Calculated properties

| formula | system | theory | remark | result |
|---|---|---|---|---|
| cubic Y$_{2}$O$_{3}$ | Ni dopant on an Y site, on the Y site with 6 O neighbours at a mean 2.28 Å, net spin 1 μB at charge 0 and 2 μB at charge -1 | DD-r2SCAN | the carrier changes its orbital on the way; such barriers missed their lab check, and real ones can be far lower | classical barrier to electron trapping by the defect in charge state 0, from configuration-coordinate curves 2.05 eV |
| gaseous ZrCl2Br | name: bromodichlorozirconium | binary-encounter-Bethe (BEB) theory on G0W0 levels//ωB97X-D3(BJ) | not checked against measurements | peak value of the total electron ionisation cross-section Q$_{ion}$ 15.6 Å²; electron energy at the ionization cross section maximum 66 eV |
| inward diffusion of N at the Ru(10-11) surface | 1.5 N atoms/nm², from its most stable site up to 2.15 Å deep to that 2.15 to 4.3 Å deep | BEEF-vdW on rescaled rev-vdW-DF2 geometries | the same calculation in rev-vdW-DF2 missed its lab check | overall classical barrier height (ZPE excluded) 1.74 eV |
| amorphous phase of In-Ga-Zn-O with 3:2:1 cation stoichiometry | O atom (bonded to 2 In and 1 Ga; to 2 In, 1 Ga and 1 Zn without the defect; 3.64 Å from the defect) at interstitial H (charge -1; as a hydroxyl; nearest metals Ga at 2.3 Å, Ga at 2.5 Å, In at 2.6 Å, In at 3.1 Å and In at 3.2 Å) | LAK on r2SCAN geometries | such values missed their lab check; a learned potential made the glass; metals trap two of the electrons, and in HSE06 such forms are almost never as stable as charge +1; includes a lasting rearrangement of the glass | ¹⁷O quadrupolar coupling constant C_Q -4.14 MHz |